Calculated properties

Q: What does a mean-field microkinetic model on r2SCAN+rVV10//rev-vdW-DF2 (worse than guessing on published processes) give for Ti(CH3)Cl3→SiHCl3→H2 thermal ALD of TiSi2 on Si/Ti-terminated C54 TiSi2(131) (a < b < c) (doses: 10 Pa for 2 s then 100 Pa for 10 s then 100 Pa for 10 s, with 5 s purges) (remark: this model missed its lab check; growth from the precursor alone may be false; the model has no sink for the precursor's carbon, so any that stays limits growth; some by-products' volatility is assumed; saturation is unsure, as dense layers rebuild the surface; no growth of TiSi2, with solid SiC favoured; that may be false, as this functional puts deposition too far uphill; the outcome rests on a by-product's vapour pressure, which is very unsure)?
A: The net growth per cycle (GPC) of Si at 200 °C is 0.00 atoms/nm² and the net growth per cycle (GPC) of Ti at 200 °C is 0.00 atoms/nm².

Q: What does a mean-field microkinetic model on rev-vdW-DF2 (worse than guessing on published processes) give for thermal ALD of ZrSi2 on Si-terminated ZrSi2(021) (axes c < a < b) from Zr(CH3O)(MeCp)2(CH3), then SiCl4, then H2 (doses: 10 Pa for 2 s then 100 Pa for 10 s then 100 Pa for 10 s, with 5 s purges) (remark: this model missed its lab check; the model has no sink for the precursor's carbon, so any that stays limits growth; some by-products' volatility is assumed; no growth of ZrSi2, with solid C favoured; that may be false, as this functional puts deposition too far uphill)?
A: The net growth per cycle (GPC) of Si at 100 °C is 0.0070 atoms/nm², the net growth per cycle (GPC) of Zr at 100 °C is 0.00 atoms/nm², the net growth per cycle (GPC) of Si at 200 °C is 0.0059 atoms/nm² and the net growth per cycle (GPC) of Zr at 200 °C is 0.00 atoms/nm².

Q: What does a mean-field microkinetic model on rev-vdW-DF2 (worse than guessing on published processes) give for Ti(CH3)Cl3/Si3H8 thermal ALD of Ti5Si3 (Ti(CH3)Cl3 dosed first) on Si/Ti-terminated Ti5Si3(0001) (doses: 10 Pa for 2 s then 100 Pa for 10 s, with 5 s purges) (remark: this model missed its lab check; growth from the precursor alone may be false; the model has no sink for the precursor's carbon, so any that stays limits growth; saturation is unsure, as dense layers rebuild the surface; no growth of Ti5Si3, with solid SiC favoured; that may be false, as this functional puts deposition too far uphill)?
A: The net growth per cycle (GPC) of Si at 200 °C is 0.00 atoms/nm², the net growth per cycle (GPC) of Ti at 200 °C is 0.00 atoms/nm², the net growth per cycle (GPC) of Si at 300 °C is 0.00 atoms/nm², the net growth per cycle (GPC) of Ti at 300 °C is 0.00 atoms/nm², the net growth per cycle (GPC) of Si at 400 °C is 0.00 atoms/nm² and the net growth per cycle (GPC) of Ti at 400 °C is 0.00 atoms/nm².

Task: estimate the result of a mean-field microkinetic model on r2SCAN+rVV10//rev-vdW-DF2 (worse than guessing on published processes) for thermal ALD of WSi2 on Si-terminated tetragonal WSi2(112) from WO2Cl2, then SiH3CH3 (doses: 10 Pa for 2 s then 100 Pa for 10 s, with 5 s purges) (remark: this model missed its lab check; some by-products' volatility is assumed; saturation is unsure, as dense layers rebuild the surface; no growth of WSi2, with solid SiO2 favoured; that may be false, as this functional puts deposition too far uphill; the cycles swing, perhaps falsely, and their mean is taken).
Answer: net growth per cycle (GPC) of Si at 400 °C 0.16 atoms/nm²